First-principles data

At the PBE0-D3(BJ) level, the gas-phase reaction WH6 + NH3 → WH5(NH2) + H2 (remark: not checked against measurements; the reactants first form a complex; the barrier from the reactants' complex may be much higher) shows a H_TS − ΣH(separated reactants) at 298 K, one step of -12.6 kJ/mol and a S(TS) − ΣS(separated reactants) at 298 K and 1 bar, one step of -138 J/(mol K). At the ωB97M(2)//PBE0-D3(BJ) level, the gas-phase reaction Sc(OiPr)3 → ScH(OiPr)2 + Me2CO (remark: not checked against measurements; the saddle lies below the separated products; a lower saddle may have been missed) shows a one-step activation enthalpy at 298 K of 123.1 kJ/mol. At the ωB97M(2)//PBE0-D3(BJ) level, the gas-phase reaction Be(NEt2)2 → Be(NHEt)(NEt2) + C2H4 (remark: not checked against measurements) shows a one-step activation enthalpy at 298 K of 288.7 kJ/mol. At the r2SCAN-D4//PBE0-D3(BJ) level, the gas-phase reaction SiHMe(OEt)2 + NH3 → SiHMe(NH2)(OEt) + EtOH (remark: not checked against measurements; the barrier from the reactants' complex may be much higher) shows a H_TS − ΣH(separated reactants) at 298 K, one step of 102.6 kJ/mol. According to ωB97M-V//ωB97X-D3(BJ), the gas-phase conversion of SiH₄ to SiH₃I via protonolysis by HI with release of H₂ (remark: this method missed its lab check on activation energies) has a ΔH‡ (298 K, singlet path, vs. separated reactants) of 159.8 kJ/mol. According to CCSD(T)//PBE0-D3(BJ), the gas-phase reaction HfI4 + HF → HfFI3 + HI (remark: not checked against measurements; the barrier from the reactants' complex may be much higher) has a H_TS − ΣH(separated reactants) at 298 K, one step of 14.7 kJ/mol. According to ωB97M(2)//ωB97M-V, the gas-phase reaction GaH2(tBu) → GaH + isobutane (remark: not checked against measurements) has a one-step activation enthalpy at 298 K of 232.4 kJ/mol. At the ωB97M(2)//PBE0-D3(BJ) level, the gas-phase reaction Se(NiPr2)2 → Se(NHiPr)(NiPr2) + propene (remark: not checked against measurements) shows a one-step activation enthalpy at 298 K of 267.1 kJ/mol.